Calculated properties

Formula; Symmetry; Functional; Electrons per atom (filled shells, Co 3d); Band centre from the Fermi level (filled shells, Co 3d) [eV]; Electrons per atom (filled shells, Ge 4s); Band centre from the Fermi level (filled shells, Ge 4s) [eV]; Electrons per atom (filled shells, Ge 4p); Band centre from the Fermi level (filled shells, Ge 4p) [eV]
CaCo3Ge2; P6/mmm, #191; DFT-r2SCAN; 8.0; -2.02; 1.5; -9.50; 3.2; -3.93